First-principles data

formula	case	theory	remark	energy of the segregated solute minus that of the solute on a substitutional site in bulk Al2O3 [eV]
Ca substituting for Al at the (01-12) twin boundary in corundum Al2O3	substituting on the most compressed Al site, charge -1, one solute atom per 0.98 nm²	DFT (r2SCAN)	not checked against measurements; no finite-size charge correction	0.27